Simulation summary

beryllium silicon nitride in #156 was studied in r2SCAN meta-GGA, where its energy relative to the Pna21 order equals 177.6 meV/atom. Within DFT-LDA, AgInTe2 in P21 is found to have an energy relative to the Pna21 order of 30.07 meV/atom. Within optB88-vdW, ordered Cd0.5Hg0.5S in #8 (remark: doubtful: it includes the strain energy of another functional's geometry) is found to have an energy relative to the Pna21 order of -0.313 meV/atom.